Simulation summary

[r²SCAN+rVV10] α-cristobalite SiO2(101) with 4.9 single silanols per nm², reaction O-AlEt2* + N2O → O-AlEt(OEt)* + N2 (oxidant's insertion; following O-H* + AlEt3 → O-AlEt2* + C2H6; the grafted Al is bonded to one O and one OH of the surface), 1.63 nm² cell: Hirshfeld charge of the reacting C atom (at the transition state) = -0.13 e, Hirshfeld charge of the reacting N atom (at the transition state) = 0.14 e, Hirshfeld charge of the reacting O atom (at the transition state) = -0.13 e, highest occupied level of the slab (after the step, with any gaseous product gone, relative to vacuum) = -6.35 eV, lowest unoccupied level of the slab (after the step, with any gaseous product gone, relative to vacuum) = -1.55 eV